First-principles data

We ran rev-vdW-DF2 on the band of the Si-O stretch of OH bonded to Si (mixed with the bend of OH bonded to Si; one mode per cell) at the reacting site after the step O-HfCl3* + H2O → O-HfCl2(OH)* + HCl (earlier: HfCl4 binds at O-H and loses Cl as HCl) on α-cristobalite SiO2(101) with 4.9 single silanols per nm² (1.6 nm² cell) (remark: not checked against measurements; the product may have lower forms) and found that its integrated IR absorption intensity per cell, polarised along the surface normal is 54 km/mol.

When the band of the Ge-B stretch of BH2 bonded to Ge and Si (mixed with the Si-B stretch of BH2 bonded to Ge and Si; motion of the slab's own bonds; one mode per cell) at the reacting site after the step B2H6(g) → BH3* + BH3(g) (at the two atoms of one dimer (bare Si and bare Ge)) on otherwise H-covered Si(001)-2×1 (2.4 nm² cell) is calculated with DFT-PBEsol (remark: not checked against measurements; the product may have lower forms; rough, from few k-points), the in-plane IR intensity per cell (x + y) is 0.7 km/mol.